Computed values

- YZrCu2Al2 (space group P-6m2), on the lattice of YZrCu2Ga2: DFT-PBEsol (remark: without LO-TO splitting) ω_max(Γ) 341 cm⁻¹
- TaNb2Au6Pb3 (space group Cmmm, orthorhombic): DFT-PBEsol (remark: without LO-TO splitting) ω_max(Γ) 195 cm⁻¹
- AgYSSe (space group R3m, rhombohedral): DFT-r2SCAN (remark: without LO-TO splitting) ω_max(Γ) 242 cm⁻¹
- BAl6Sb6As (space group R3m, rhombohedral): PET-OMAD-S (machine-learned potential) (remark: without LO-TO splitting) ω_max(Γ) 533 cm⁻¹
- Li2Nb2Se3S (space group P3m1): PET-OMAD-S+D3(BJ) (machine-learned potential) (remark: without LO-TO splitting) ω_max(Γ) 410 cm⁻¹
- ordered Cd0.75Zn0.25S0.75Te0.25 (space group Pm, monoclinic), -1% equibiaxial strain in (010): Stillinger-Weber (force field) (remark: without LO-TO splitting) ω_max(Γ) 432 cm⁻¹
- NbW2Mo9 (space group Immm, orthorhombic): DFT-r2SCAN (remark: without LO-TO splitting) ω_max(Γ) 271 cm⁻¹
- MgLu3O (space group Pm-3m), +3% biaxial strain in the (111) plane: DFT-r2SCAN (remark: without LO-TO splitting) ω_max(Γ) 327 cm⁻¹